PBEsol gives Sr4N2FCl [R-3m] a formation energy of -1.73 eV per atom.
PBEsol predicts that Os2Au5Si [Pbam] has a formation energy of 0.29 eV per atom.
HSE06 gives Sr4Zn3Ga [Pmm2] a formation energy of -0.22 eV per atom.
HSE06 predicts that KFe2S2 [I4/mmm] has a formation energy of -0.14 eV per atom.
BLYP gives Y2GeO5 [C2/c] (remark: doubtful: it includes the strain energy of another functional's geometry) a formation energy of -3.08 eV per atom.
MACE-MPA-0 (machine-learned potential) predicts that TiCo4Al5 [P4/mmm] has a formation energy of -0.57 eV per atom.
SevenNet-l3i5 (machine-learned potential) gives Mn3Co4Ga [P4/mmm] a formation energy of -0.07 eV per atom.
WC gives Mg2HgZnS4 [I-42m] (remark: doubtful: it includes the strain energy of another functional's geometry) a formation energy of -0.97 eV per atom.
mBEEF predicts that TlCuTiTe3 [P21/m] (remark: doubtful: it includes the strain energy of another functional's geometry) has a formation energy of -0.52 eV per atom.
LDA gives C4H6O [C2/c] a formation energy of -0.25 eV per atom.
r²SCAN predicts that Ba2BiI [P4/mmm] has a formation energy of -1.59 eV per atom.
rev-vdW-DF2 gives GaAlS3 [Cmc2_1] a formation energy of -1.01 eV per atom.
HSE06 gives Ti3Mo4 [I4/mmm] a formation energy of -0.08 eV per atom.
r²SCAN gives La6GaPb2 [Amm2] a formation energy of -0.60 eV per atom.
optB88-vdW predicts that InZnI3 [C2/m] (remark: doubtful: it includes the strain energy of another functional's geometry) has a formation energy of -0.93 eV per atom.
MACE-MPA-0 (machine-learned potential) gives Sr4CuAuSb2 [P4/mmm] a formation energy of -0.74 eV per atom.
PBEsol gives Y2CuZn4Ga3 [P-4m2] a formation energy of -0.43 eV per atom.
LDA gives FeAg8 [I4/mmm] (remark: doubtful: it includes the strain energy of another functional's geometry) a formation energy of 0.18 eV per atom.
PBEsol predicts that MoSnPtTe6 [Cm] has a formation energy of -0.16 eV per atom.
SOGGA11 predicts that AuCuS [Cmcm] has a formation energy of -0.01 eV per atom.
HSE06 predicts that Fe5In [Cmmm] has a formation energy of 0.06 eV per atom.
rev-vdW-DF2 predicts that MnGeTe3 [R-3] (FM ordering) has a formation energy of -0.08 eV per atom.
MS1 gives MoSn2S4Se2 [P-3m1] (remark: doubtful: it includes the strain energy of another functional's geometry) a formation energy of -0.29 eV per atom.
SevenNet-0 (machine-learned potential) predicts that Ca2MgSO6 [Fm-3m] has a formation energy of -2.12 eV per atom.
PET-OMAD-S (machine-learned potential) predicts that Ag2CdGeS3Te [P1] has a formation energy of -0.26 eV per atom.
HSE06 gives Cd2Mn2SSe3 [P1] (remark: doubtful: it includes the strain energy of another functional's geometry) a formation energy of -0.92 eV per atom.
r²SCAN predicts that AgPS [Pnma] has a formation energy of -0.17 eV per atom.
PBEsol gives CaIn2Sb [P4/mmm] a formation energy of -0.45 eV per atom.
r²SCAN+D3(BJ) gives P4SO7 [P-1] a formation energy of -1.76 eV per atom.
HSE06 gives Cs2Ca2PAs [P4mm] a formation energy of -0.91 eV per atom.
r²SCAN+rVV10 predicts that FeGeOS [P4/nmm] has a formation energy of -0.69 eV per atom.
GAM predicts that AgPS2 [P4mm] has a formation energy of 0.17 eV per atom.